1. Ba4Al2TaNbO12 (space group I4/mmm): r²SCAN+rVV10 volume 12.8 Å³ per atom
2. rhombohedral iron trifluoride: DFT-PBEsol (remark: not the ground state) calculated band gap 0.22 eV